Computed values

When monoclinic WMoS₃Se [Cm, No. 8] (under biaxial strain of +1.5% in the (100) plane) is calculated with r2SCAN+D3(BJ), the maximum distance from W to its first-shell neighbors is 2.533 angstrom and the strain along the (100) plane normal is -0.813 %. When monoclinic W₂Mo₂BP [P2₁, No. 4] (under uniaxial strain of +1% in the [100] direction) is calculated with DFT (r2SCAN), the maximum distance from W to its first-shell neighbors is 2.433 angstrom and the avg. transverse strain εT is -0.305 %. We ran DFT (PBEsol) on orthorhombic WMo [Amm2, No. 38] (under uniaxial strain of -0.75% in the [010] direction) and found that its maximum distance from W to its first-shell neighbors is 2.724 angstrom and its avg. transverse strain εT is 0.204 %. We ran DFT (PBE) on monoclinic W₂MoSi₄Ge₂ [C2, No. 5] (under biaxial strain of -3.6% in the (001) plane) and found that its maximum distance from W to its first-shell neighbors is 2.687 angstrom and its strain along the (001) plane normal is 2.686 %.